r2SCAN+rVV10 predicts that TiMo₃Se₂Te₆ (P3m1) has a formation energy of -0.51 eV per atom.

DFT-HSE06 gives TaW₂Sn (Ama2) (remark: doubtful: it includes the strain energy of another functional's geometry) a formation energy of 0.14 eV per atom.

DFT-HSE06 gives CdZnHfSe4 (I-4) a formation energy of -0.94 eV per atom.

Experimentally, CrSi (P213) has a formation enthalpy of -53.3 kJ/mol (298 K, Knudsen effusion mass spectrometry). DFT-r2SCAN gives CrSi (Pm3̄m) (remark: doubtful) a formation energy of 0.03 eV per atom.

DFT-PBEsol predicts that Al₃B₂As₅ (Imm2) has a formation energy of -0.12 eV per atom.

PET-MAD-S 1.6 (machine-learned potential) predicts that RbLiGeF6 (P312) has a formation energy of -2.99 eV per atom.

DFT-PBEsol gives Co₂AsO₆ (P3̄1m) a formation energy of -1.07 eV per atom.

DFT-PBEsol predicts that ScAuSnS₄ (Imma) has a formation energy of -0.86 eV per atom.